r²SCAN predicts that tetragonal RuAg2F6 in P4/mnc has a nearest-neighbour Ru–F distance of 1.88 angstrom and a nearest-neighbour Ag–F distance of 2.42 angstrom. r²SCAN predicts that orthorhombic RhV11 in Immm has a shortest V–V bond length of 2.51 angstrom and a nearest-neighbour V–Rh distance of 2.59 angstrom.